Crystal; System; Theory; Bond length from Zr to F [Å]; Shortest bond length from Zr to hydroxide [Å]; Longest bond length from Zr to hydroxide [Å]; Bond length from Zr to water [Å]
[ZrF(OH)4(H2O)]⁻(aq); distorted octahedral, singlet; B3LYP-D4/C-PCM with no outer waters; 2.052; 2.040; 2.082; 2.409